First-principles data

compound	symmetry	method	remark	result
In5SnBi3Te	P1	LDA	doubtful: it includes the strain energy of another functional's geometry	energy of formation 0.0 eV/atom
KSnP	R3m	r2SCAN	-	mean electron mass 0.33 m_e